Bi2AgSbO6 [P-1] by r2SCAN+rVV10 → V/N 15 Å³/atom
Bi2ZnZr [P2/m] by r2SCAN+rVV10 → formation energy -0.3 eV per atom
Nb2Se3 [P6322], j: 0.15, double counting: fixed, bands: r2scan, kelvin: 600 by r2SCAN+DMFT at 600 K with J = 0.15 eV and a fixed double counting → relative DMFT spectral weight of the magnetic ions at the poorer gap edge (taken as 0 for no gap or a gap set by a wide band) 0.00 %
Ge2WO5 [Immm] by DFT-r2SCAN → V/N 18 Å³/atom
MnZn2Ga2P4 [P2221] by r2SCAN+rVV10 → volumetric mass density 4.44 g/cm3, energy above the convex hull of competing phases 15 meV per atom, E_coh per atom 3.43 eV per atom
AlVO4B [Pnma] by PBEsol+DMFT at 600 K → relative DMFT spectral weight of the magnetic ions at the poorer gap edge (taken as 0 for no gap or a gap set by a wide band) 4 %
W2TaN5 [P3] by DFT-r2SCAN → formation energy -0.6 eV per atom
MoCoF7 [P1] by r2SCAN+U+rVV10 → volumetric mass density 4.15 g/cm3, energy above the convex hull of competing phases 14 meV per atom